First-principles data

## Cr3Cu2SbSe8 in R-3m, #166, ferromagnetic alignment
hybrid DFT (HSE06) results
theoretical band-gap energy: 0.00 eV

## S2Se2SiSn in C2/m, #12
HSE06+D3(BJ) results
theoretical band-gap energy: 0.51 eV